DFT results

Formula; System; Method; Remark; Result
(1̄11)-oriented monoclinic HfO₂ after surface hydroxylation (2.3 × 10¹⁴ terminal and 2.3 × 10¹⁴ bridging OH groups/cm²); "O atom (in C4H10O3P; bonded to H and P; donating an H bond to O) of reacted BuPO3H2 (split into C4H10O3P (on Hf) and H (on O)), surface coverage 0.76 nm⁻²"; r2SCAN ΔSCF on r2SCAN+rVV10 geometries; "its lab check passed, but had no case like this; other products may be lower"; "core-level O 1s binding energy (from the vacuum level of the adsorbate-free surface, calibrated to one measured line) 537.81 eV; core-level O 1s binding-energy shift (relative to the substrate's own line) 2.60 eV; initial-state part of the O 1s shift (relative to the substrate's own line) 1.00 eV; final-state (screening) part of the O 1s shift (relative to the substrate's own line) 1.60 eV"
dried amorphous SiO₂ substrate with exposed, strained silicon sites and 1.4 × 10¹⁴ free OH groups per cm²; "surface O atom (bonded to 2 Si, and to Hf of the adsorbate; 0.7 Å below the adsorbate-free surface's top heavy atom) beside intact adsorbed Hf(MeCp)2Me(OMe), surface coverage 0.69 nm⁻²"; r2SCAN ΔSCF on r2SCAN+rVV10 geometries; "its lab check passed, but had no case like this; one small patch, and a learned potential made the glass; the surface is metastable, as it has a lower form"; "core-level O 1s binding energy (from the vacuum level of the adsorbate-free surface, calibrated to one measured line) 536.89 eV; core-level O 1s binding-energy shift (relative to the substrate's own line) -1.28 eV; initial-state part of the O 1s shift (relative to the substrate's own line) -0.44 eV; final-state (screening) part of the O 1s shift (relative to the substrate's own line) -0.84 eV"
clean (111) surface of iridium; O atom (bonded to C, and to Ir of the surface) of intact adsorbed COS, surface coverage 0.98 nm⁻²; r2SCAN ΔSCF on r2SCAN+rVV10 geometries; "its lab check passed, but had no case like this; at best metastable, as a reacted form is lower"; core-level O 1s binding energy (from the Fermi level, calibrated to one measured line) 531.39 eV
clean hexagonal La₂O₃(0001); "surface O atom (bonded to 3 La, and to Hf of the adsorbate; 0.5 Å above the adsorbate-free surface's top heavy atom) beside the adsorbed product of the step Hf(NMe2)4 → Hf(NMe2)3* + NMe2*, surface coverage 0.83 nm⁻²"; HSE06 ΔSCF on r2SCAN+rVV10 geometries; "its lab check passed, but had no case like this; the product may have lower forms; a little less sure, as it converged slowly"; core-level O 1s binding energy (from the vacuum level of the adsorbate-free surface, calibrated to one measured line) 533.37 eV
clean (111) surface of rhodium; O atom (bonded to C and Si) of intact adsorbed Si(OEt)4, surface coverage 1.01 nm⁻²; r2SCAN ΔSCF on r2SCAN+rVV10 geometries; "its lab check passed, but had no case like this; the hole is probably overscreened in this small cell; a charge-transfer final state, so the main line may lie higher"; core-level O 1s binding energy (from the Fermi level, calibrated to one measured line) 533.51 eV
amorphous InGaZnO4 with 6.9 OH per nm²; "surface O atom (bonded to In, and to Hf of the adsorbate; 0.2 Å above the adsorbate-free surface's top heavy atom) beside the adsorbed product of the step O-H* + O-HfCl3* → (O)2HfCl2* + HCl (earlier: HfCl4 binds at O-H and loses Cl as HCl), coverage 0.86 per nm²"; r2SCAN ΔSCF on r2SCAN+rVV10 geometries; "its lab check passed, but had no case like this; one small patch, and a learned potential made the glass; the surface is metastable, as it has a lower form; the product may have lower forms"; "core-level O 1s binding energy (from the vacuum level of the adsorbate-free surface, calibrated to one measured line) 534.61 eV; core-level O 1s binding-energy shift (relative to the substrate's own line) 0.06 eV; initial-state part of the O 1s shift (relative to the substrate's own line) -0.33 eV; final-state (screening) part of the O 1s shift (relative to the substrate's own line) 0.39 eV"
monoclinic HfO2(010) between Mo(110) electrodes; "O atom (bonded to 3 Hf at 2.02 to 2.17 Å; 4.4 Å into the monoclinic HfO2(010) from the electrode's outer plane) in a stack"; LAK ΔSCF on r2SCAN geometries; "atoms' shifts narrowly missed their lab check; one small model of the interface; the oxide's binding energies are probably too high"; core-level O 1s binding energy (from the Fermi level, calibrated to one measured line) 530.69 eV
amorphous Al₂O₃ with 7.2 OH groups/nm²; "surface O atom (bonded to 3 Al; 3.3 Å below the adsorbate-free surface's top heavy atom) beside reacted Ta(NMe2)5 (turned into C10H31N5Ta (with H from the slab, on O)), surface coverage 0.45 nm⁻²"; r2SCAN ΔSCF on r2SCAN+rVV10 geometries; "its lab check passed, but had no case like this; one small patch, and a learned potential made the glass; the surface is metastable, as it has a lower form; other products may be lower"; "core-level O 1s binding energy (from the vacuum level of the adsorbate-free surface, calibrated to one measured line) 536.61 eV; core-level O 1s binding-energy shift (relative to the substrate's own line) 0.58 eV; initial-state part of the O 1s shift (relative to the substrate's own line) 0.62 eV; final-state (screening) part of the O 1s shift (relative to the substrate's own line) -0.04 eV"